First-principles data

Formula & Case & Theory & Remark & Result \\
\hline
a Si dangling bond (backed by three Si) near the interface of SiO2 on Si0.75Ge0.25(001) strained to Si & 0.8 Å into the Si0.75Ge0.25 from interface 2, total charge 0, reaction: Si• + H2O → Si-OH + H & hybrid DFT (HSE06) & one path at one site in one model; the bonds that change differ from those named; the released atom ends up bonded, not free; not checked against measurements & E$_{TS}$ relative to neutral DB + H$_2$O(g) 1.05 eV; energy of the reaction-path end point relative to the neutral dangling bond and H$_2$O at infinite separation 0.13 eV \\
4H-SiC & molybdenum interstitial ($\mathrm{Mo_{i}}$), total magnetic moment 2 μB for q = +2 and 1 μB for q = +1 & DD-r2SCAN & the spin is unsure; such values missed their lab check & relaxation energy in charge state +2, from the equilibrium geometry of charge state +1 0.30 eV; dimensionless Huang–Rhys coupling constant S for the defect relaxing in charge state +2 from its charge +1 geometry 3.9; effective phonon energy at charge +2, +2/+1 configuration coordinate 68 meV; relaxation energy in charge state +1, from the equilibrium geometry of charge state +2 0.31 eV; dimensionless Huang–Rhys coupling constant S for the defect relaxing in charge state +1 from its charge +2 geometry 3.9; effective phonon energy at charge +1, +2/+1 configuration coordinate 69 meV \\
polar orthorhombic ZrO$_2$ with Ti substituting for 6.25% of the cations & coherent with the (111) plane of the polar phase at +2% biaxial strain, in its own most stable orientation, one SQS supercell (Zr$_{30}$Ti$_2$O$_{64}$) & r2SCAN+rVV10 & - & mean Bader charge on Ti atoms 2.35 e; mean Bader charge on Zr atoms 2.69 e; mean Bader charge on O atoms -1.33 e \\
strontium-doped HfO$_2$ in the polar Pca2_1 phase, Sr on 3.12% of cation sites with compensating V_O on 1.56% of O sites & (111) film, -3% biaxial strain, Hf$_{31}$SrO$_{63}$ SQS cell, homogeneous polarization switching via the tetragonal phase & HSE06 on r2SCAN+rVV10 geometries & not checked against measurements; the tetragonal structure is no minimum here, so the path may pass by others & ferroelectric switching barrier 45.8 meV per formula unit \\
non-crystalline HfO$_2$ with 6.7 surface OH groups per square nanometer & reaction [C2H5O]* + Ru(EtCp)2 → EtCp* + [C2H5O]Ru(EtCp) (Ru(EtCp)2 = bis(ethylcyclopentadienyl)ruthenium) at a full inhibitor layer of ethanol (bound by EtOH + OH* → C2H5O* + H2O; 5.9 per nm²), supercell area of 1.19 nm² & HSE06-D3(BJ)//r2SCAN+rVV10 & not checked against measurements; an inhibitor lifts off the surface, over an unknown barrier; from a constrained structure, not a true saddle; one patch of a glass that a learned potential made & TS energy relative to separated reactants 4.35 eV; transition-state energy relative to the adsorbed state 5.22 eV \\
amorphous In-Ga-Zn oxide (In:Ga:Zn = 4:1:1) & In atom (neighbours O at 2.16, 2.20, 2.20, 2.31 and 2.44 Å; H at 1.86 Å; nearest metal In at 3.09 Å; 1.86 Å from the defect) at interstitial H (charge -1; as H on metal; nearest metals In at 1.9 Å, In at 2.2 Å, In at 2.5 Å, In at 2.6 Å and Zn at 3.2 Å) & HSE06 on r2SCAN geometries & such values missed their lab check, which had only other elements; a learned potential made the glass; usually not the lowest form at this charge; includes a lasting rearrangement of the glass & ¹¹⁵In NQCC (C_Q) 274 MHz; quadrupolar asymmetry parameter η$_Q$ 0.68 \\
bare Mo(110) slab & reaction Mo(cht)(CO)3 → Mo(cht)(CO)2* + CO* (Mo(cht)(CO)3 = tricarbonyl(cycloheptatriene)molybdenum) at a full inhibitor layer of aniline (bound by aniline → C6H6N* + ½ H2; 2.6 per nm²), supercell area of 1.54 nm² & optB88-vdW//r2SCAN+rVV10 & not checked against measurements & reaction energy to the adsorbed products, relative to the separated reactants -0.24 eV \\
NO adsorbed on fluorinated α-Al2O3(0001), with 15.3 bridging F per nm² & coverage 0.73 per nm², intact & rev-vdW-DF2//r2SCAN+rVV10 & not checked against measurements & E$_{slab}$+ads − E$_{slab}$ − E$_{ads}$,free -0.10 eV \\
unsupported (11-20) nanosheet of 10 cation layers taken from the wurtzite polymorph of GaN (P6_3mc) & 4 H$_2$O adsorbed on each surface per 29 Å² cell & r2SCAN+rVV10 & not checked against measurements & surface relaxation of the metal-layer spacing d_1,2 compared with the bulk crystal (first layer outermost, mean of both surfaces) 47.3 %; surface relaxation of the metal-layer spacing d_2,3 compared with the bulk crystal (first layer outermost, mean of both surfaces) -0.1 %; surface relaxation of the metal-layer spacing d_3,4 compared with the bulk crystal (first layer outermost, mean of both surfaces) 0.0 %; surface relaxation of the metal-layer spacing d_4,5 compared with the bulk crystal (first layer outermost, mean of both surfaces) -0.3 %; surface relaxation of the metal-layer spacing d_5,6 compared with the bulk crystal (first layer outermost, mean of both surfaces) 0.0 % \\
gaseous MoO2(NMe2)2 & name: bis(dimethylamido)dioxomolybdenum & B2GP-PLYP-D3(BJ)//ωB97X-D3(BJ) & not checked against measurements; spin-contaminated & vertical ionisation energy (VIE) 8.30 eV; adiabatic ionization energy 8.02 eV \\
In-Ga-Zn oxide (amorphous, 3:1:1 metal atomic ratio) & O atom (bonded to 2 In and 1 Ga; 3.73 Å from the defect) at an O vacancy holding one H (charge -1; as H on metal; the missing O was bonded to 2 In and 1 Ga; nearest metals Ga at 1.9 Å, In at 2.2 Å, In at 2.5 Å, In at 3.5 Å and In at 3.7 Å) & DFT (r2SCAN) & such values missed their lab check; a learned potential made the glass; it may ionize in a larger cell; metals trap two of the electrons, and in HSE06 such forms are almost never as stable as charge +1 & C_Q(¹⁷O) 5.17 MHz; quadrupolar asymmetry parameter η$_Q$ 0.38 \\
In-Ga-Zn oxide (amorphous, 1:1:4 metal atomic ratio) & O atom (bonded to 1 Ga and 2 Zn; 2.30 Å from the defect) at an O vacancy (charge +2; the missing O was bonded to 1 In and 3 Zn; nearest metals In at 1.6 Å, Zn at 2.5 Å, Zn at 2.5 Å, Zn at 2.7 Å and Ga at 3.0 Å) & DFT (r2SCAN) & not checked against measurements; a learned potential made the glass; without the cell's charged background, about 0.2 eV higher per unit of positive charge; with the core hole its sign may differ & initial-state chemical shift of the O 1s binding energy from its mean in the defect-free film -0.08 eV; O 1s binding energy shift in the initial-state approximation, relative to the same atom without the defect 0.39 eV \\